CaHfF₆ (space group Fm3̄m, no. 225); r2SCAN meta-GGA; mean Bader basin volume (Ca): 12.0 Å³; mean Bader basin volume (Hf): 9.8 Å³; mean Bader basin volume (F): 17.8 Å³